Simulation summary

According to optB88-vdW, the (100) surface of Pd4Au2Cu5 (space group C2/m) (12.8 Å film) has a theoretical electronic band gap of 0.00 eV.
According to r²SCAN+SOC, the point defect Zn_{In} in Hf₁₀In₃Sb₃ (space group No. 189) (sublattice concentration 1/6) (remark: doubtful: it includes the strain energy of another functional's geometry) has a substitution energy E_sub of 0.02 eV.
At the r2SCAN level, Pt substituting for Ni in ZrNiSi (space group P4/nmm) (1 in 8) shows a substitution energy E_sub of -0.44 eV.
At the r²SCAN+SOC level, the point defect Nb_{Ca} in CaCu₂O₃ (space group No. 59) (sublattice concentration 1/8) (remark: doubtful: it includes the strain energy of another functional's geometry) shows a substitution energy E_sub of -0.08 eV.